Computed values

r2SCAN+rVV10 with HSE06 band edges predicts that substitutional titanium on the bismuth site (Ti_Bi) in BiSbTe3 (space group P2/m) (atomically ordered alloy) (remark: an unsure finite-size correction; such peaks were too low in GaN; this method missed its lab check on levels) has a PL peak position for radiative hole capture by the 0 charge state of 0.22 eV.

r2SCAN+rVV10 with HSE06 band edges predicts that Na on Zn's site in MgZnSe2 (space group P-4m2) (an ordered alloy) (remark: such peaks were too low in GaN; this method missed its lab check on levels) has a photoluminescence peak energy for radiative recombination of a conduction-band electron with the defect in charge state 0 of 1.82 eV.

r2SCAN with HSE06 band edges predicts that Cr on Al's site in Ga3AlP4 (space group P-43m) (an ordered alloy) (remark: such peaks were too low in GaN; this method missed its lab check on levels) has a PL peak position for radiative hole capture by the -1 charge state of 1.19 eV.

r2SCAN with HSE06 band edges + a polaron self-interaction correction gives substitutional beryllium on the zirconium site (Be_Zr) in ordered Hf0.5Zr0.5O2 (space group P2_1) (atomically ordered alloy) (remark: a charge may not be stable; such peaks were too low in GaN) a photoluminescence peak energy for radiative recombination of a conduction-band electron with the defect in charge state -1 of 3.35 eV.